amorphous Ga-Zn-O with Ga:Zn = 5:1, Ga atom (with a share of the trapped electrons; neighbours O at 1.92, 1.95 and 2.04 Å; nearest metal Ga at 2.52 Å; 1.59 Å from the defect) at an O vacancy (charge 0; the missing O was bonded to 2 Ga and 1 Zn; nearest metals Ga at 1.2 Å, Ga at 1.6 Å, Zn at 2.5 Å, Ga at 3.1 Å and Ga at 3.3 Å); HSE06 on r2SCAN geometries (remark: such values missed their lab check; a learned potential made the glass); quadrupole coupling C_Q of ⁷¹Ga: -27.1 MHz; field-gradient asymmetry η: 0.47
amorphous Ga-Zn-O with Ga:Zn = 2:1, Ga atom (bonded to 4 O; 2.63 Å from the defect) at interstitial H (charge +1; as a hydroxyl; nearest metals Ga at 2.2 Å, Ga at 2.4 Å, Ga at 2.6 Å, Ga at 3.1 Å and Zn at 3.3 Å); LAK on r2SCAN geometries (remark: such values missed their lab check; a learned potential made the glass; the sign means little, as η is near 1); quadrupole coupling C_Q of ⁷¹Ga: 22.3 MHz